At the r²SCAN level, the (113) surface plane of tetragonal Ti₂Fe₂Os₂AlSb [P4̄m2] (spin polarisation off) shows a specific surface energy of 2.66 J/m2. According to r²SCAN, the (211) surface of AcNiC2 [P4/nmm] (no spin) (remark: perhaps lowered by a distortion) has a specific surface energy of 0.63 J/m2. At the r²SCAN level, the (011) surface of W2Mo2C3 [Pmn21] shows a specific surface energy of 3.18 J/m2. At the r²SCAN level, the (210) surface of KLiBaSrH6 [F-43m] shows a specific surface energy of 0.18 J/m2. At the r2SCAN+rVV10 level, the (311) surface plane of cubic Ba₄Ge₂Te₃ [F4̄3m] (remark: perhaps lowered by a distortion) shows a specific surface energy of 0.45 J/m2. At the r²SCAN level, the (001) surface plane of tetragonal Np₄Zr₅C₅N₄ [I4/mmm] shows a specific surface energy of 1.45 J/m2. At the GGA-PBEsol level, the (100) surface plane of cubic Ba₂IrTaO₆ [Fm3̄m] shows a specific surface energy of 1.42 J/m2. According to r2SCAN+rVV10, the (112̄1) surface plane of hexagonal RaTiO₃ [P6₃/mmc] has a specific surface energy of 1.43 J/m2. According to r²SCAN, the (112̄0) surface plane of rhombohedral Zr₃N₂ [R3̄c] has a specific surface energy of 2.36 J/m2. According to r2SCAN+rVV10, the (100) surface plane of orthorhombic InGaN₂ [Pmc2₁] has a specific surface energy of 1.83 J/m2. At the r²SCAN level, the (112) surface plane of orthorhombic MgRhSn₂ [Cmcm] shows a specific surface energy of 0.82 J/m2. At the r²SCAN level, the (311) surface plane of cubic LiSm₄Ni [F4̄3m] (spin polarisation off) shows a specific surface energy of 0.97 J/m2. According to r²SCAN, the (010) surface plane of orthorhombic Pb₃Hf₂O₁₀ [Pbcn] has a specific surface energy of 1.24 J/m2. According to r2SCAN+rVV10, the (001) surface of La2Bi4O8Te [P4/mmm] (remark: may be polar) has a specific surface energy of 0.70 J/m2. According to r²SCAN, the (0001) surface of Ni2Pt7 [P-31m] has a specific surface energy of 1.31 J/m2. According to r²SCAN, the (211) surface plane of cubic VFeBi [F4̄3m] has a specific surface energy of 0.87 J/m2. According to r²SCAN, the (0001) surface plane of trigonal Ta₃Fe₄AlSb₂ [P3m1] (spin polarisation off) (remark: may be polar) has a specific surface energy of 1.83 J/m2. According to r²SCAN, the (101) surface plane of cristobalite-type phosphorus oxynitride [I2₁2₁2₁] has a specific surface energy of 1.26 J/m2. According to r²SCAN, the (100) surface plane of rock-salt holmium monosulfide has a specific surface energy of 0.67 J/m2. According to r²SCAN, the (112) surface plane of tetragonal Pt₅Sn₂ [P4/mmm] has a specific surface energy of 1.35 J/m2. At the r²SCAN level, the (100) surface of NiPb [P4/nmm] (no spin) shows a specific surface energy of 0.26 J/m2. According to r²SCAN, the (112) surface plane of orthorhombic Zr₃Ti₂Si₃ [Fmm2] has a specific surface energy of 1.90 J/m2. According to r²SCAN, the (100) surface of Heusler Cu2HfAl [Fm-3m] has a specific surface energy of 2.10 J/m2. At the r²SCAN level, the (100) surface plane of monoclinic LiMnPd₁₄S₁₆ [Cm] shows a specific surface energy of 0.85 J/m2. According to r²SCAN, the (010) surface plane of monoclinic BiIn₂O₃F₃ [P2/c] has a specific surface energy of 0.27 J/m2. According to r²SCAN, the (101̄2) surface plane of InGaO₃ II has a specific surface energy of 1.42 J/m2. According to r²SCAN, the (0001) surface plane of trigonal BiGeSbO₆ [P312] has a specific surface energy of 0.77 J/m2. At the r2SCAN+rVV10 level, the (100) surface plane of monoclinic Na₂CuVSe₄ [C2] shows a specific surface energy of 0.26 J/m2. At the r²SCAN level, the (101) surface plane of triclinic AgVWO₆ [P1̄] shows a specific surface energy of 0.39 J/m2. At the r2SCAN+rVV10 level, the (101) surface of Ba2MgHgP2F2 [P-4m2] shows a specific surface energy of 0.82 J/m2. At the r²SCAN level, the (110) surface plane of orthorhombic Be₂PCl [Pna2₁] shows a specific surface energy of 0.47 J/m2. According to r²SCAN, the (202̄1) surface plane of trigonal V₃OsBe₈ [P3m1] has a specific surface energy of 3.20 J/m2.